{"formula": "rhombohedral Ca2Mg3In", "sg": "R-3m", "case": "Au_Mg, substituted fraction x = 1/12", "xc": "WC", "DOS within ~0.4 eV of EF [states/eV per atom]": 0.588}
{"formula": "orthorhombic Zr2TaNb5N5", "sg": "Pmm2", "case": "neutral V_Zr (5-fold site), periodic cell with 26 atoms", "xc": "DFT-PBEsol", "DOS within ~0.4 eV of EF [states/eV per atom]": 0.564}